{"compound": "α-cristobalite SiO2(101) with a single-silanol surface concentration of 4.9 × 10¹⁴ cm⁻²", "system": "reaction O-Al(iBu)2* + H → O-Al(iBu)* + isobutane (ligand's removal by a hydrogen atom; following O-H* + Al(iBu)3 → O-Al(iBu)2* + isobutane; the grafted Al is bonded to one O and one OH of the surface), 1.63 nm² surface cell", "method": "r²SCAN+rVV10", "calculated gap of the thin slab with its surface states (before the step) [eV]": 4.28, "calculated gap of the thin slab with its surface states (at the transition state) [eV]": 1.32, "calculated gap of the thin slab with its surface states (after the step, with any gaseous product gone) [eV]": 1.99}
{"compound": "bare AlN(10-10)", "system": "reaction N2H4(g) → NH2* + NH2* (dissociative adsorption; NH2 goes to the Al atom and NH2 to the N atom) at two top atoms that face each other across a trough (bare Al and bare N), 1.23 nm² surface cell", "method": "HSE06-D3(BJ)//r²SCAN+rVV10", "remark": "its k-points omit Γ, so the gap may be too wide", "calculated gap of the thin slab with its surface states (before the step) [eV]": 4.16, "highest occupied level of the slab (before the step, relative to vacuum) [eV]": -6.33, "lowest unoccupied level of the slab (before the step, relative to vacuum) [eV]": -2.16, "calculated gap of the thin slab with its surface states (at the transition state) [eV]": 3.19, "calculated gap of the thin slab with its surface states (with the products adsorbed) [eV]": 2.95}
{"compound": "adsorbate-free GaAs(110)", "system": "etch step (*As)2(*AsH)GaF → the surface without it + GaF(g) (GaF leaving; once the site has reacted with 1 HF), 1.35 nm² supercell", "method": "HSE06-D3(BJ)//r²SCAN+rVV10", "remark": "a structure isn't fully relaxed; it's only for a move to another site; its electronic state is in doubt; its k-points omit Γ, so the gap may be too wide; the saddle may be that of another motion", "calculated gap of the thin slab with its surface states (at the transition state) [eV]": 0.42}
{"compound": "amorphous Si3N4 with F and NH surface densities of 4.3 and 4.3 nm⁻², respectively", "system": "etch step (*N)2(*NH)SiF + HF(g) + NH3(g) → (*N)2SiF2···*NH2 + NH3(g) (HF adding across the Si-N back bond (to *NH), with NH3 as the proton's relay), initial d(Si–F) = 1.59 Å and d(Si–N) = 1.69, 1.80, 1.84 Å at the reacting Si, cell area 1.16 nm²", "method": "HSE06-D3(BJ)//r²SCAN+rVV10", "remark": "one patch of a glass that a learned potential made; one site of one small amorphous model; the surface is metastable, as it has a lower form", "calculated gap of the thin slab with its surface states (before the step) [eV]": 4.97, "highest occupied level of the slab (before the step, relative to vacuum) [eV]": -6.93, "lowest unoccupied level of the slab (before the step, relative to vacuum) [eV]": -1.96}
{"compound": "Si(110) surface with each topmost Si atom bonded to one F atom", "system": "etch step (*Si)(*SiF)2SiF + F2(g) → (*Si)(*SiF)SiF2 + *SiF2 (F2 breaking the Si-Si chain bond), 1.25 nm² supercell", "method": "HSE06-D3(BJ)//r²SCAN+rVV10", "remark": "its k-points omit Γ, so the gap may be too wide; the molecule's second half may instead land elsewhere or escape", "calculated gap of the thin slab with its surface states (with the products adsorbed) [eV]": 2.45}
{"compound": "amorphous Si2N2O with 1.7 NH2, 3.4 OH and 3.4 NH per nm²", "system": "etch step (*N)(*O)2Si(OH) + H2O(g) → (*N)(*O)Si(OH)2 + *OH (H2O breaking the Si-O back bond, with a neighbouring group of the surface as the proton's relay), at the Si that starts bonded to O at 1.62, O at 1.63, O at 1.63 and N at 1.71 Å, whose 1.63 Å bond breaks, 1.18 nm² cell", "method": "HSE06-D3(BJ)//r²SCAN+rVV10", "remark": "one patch of a glass that a learned potential made; one site of one small amorphous model; the surface is metastable, as it has a lower form", "calculated gap of the thin slab with its surface states (before the step) [eV]": 5.24, "highest occupied level of the slab (before the step, relative to vacuum) [eV]": -6.43, "lowest unoccupied level of the slab (before the step, relative to vacuum) [eV]": -1.19}
{"compound": "Ge(110) surface with each topmost Ge atom bonded to one H atom", "system": "etch step (*Ge)Ge(OH)3 + H2O(g) → *GeH + Ge(OH)4(g) (H2O breaking the last Ge-Ge back bond; once the site has reacted with 2 H2O), 1.36 nm² supercell", "method": "HSE06-D3(BJ)//r²SCAN+rVV10", "remark": "its k-points omit Γ, so the gap may be too wide", "calculated gap of the thin slab with its surface states (before the step) [eV]": 2.11, "highest occupied level of the slab (before the step, relative to vacuum) [eV]": -5.07, "lowest unoccupied level of the slab (before the step, relative to vacuum) [eV]": -2.96}